First-principles data

sX-LDA predicts that the (11-20) surface of AlBN2 (R3m) (4.3 Å film) has a calculated direct gap E$_{g}$,dir of 2.039 eV.

TM gives YNbAsO(100) surface (P4/nmm) (9.8 Å thick) a density of states within about 0.2 eV of the Fermi energy of 0.457 states/eV per atom.

r2SCAN+rVV10 predicts that InGa$_{2}$As$_{3}$ (Pmm2) has a calculated width of the largest electronic gap close to E$_{F}$ of 0.520 eV and a calculated energy gap between occupied and unoccupied states of 0.520 eV.

DFT-LDA predicts that Sc$_{2}$Te$_{3}$ (scandium(III) telluride) (R-3c) (remark: doubtful: it includes the strain energy of another functional's geometry) has an enthalpy of formation of -1.18 eV/atom.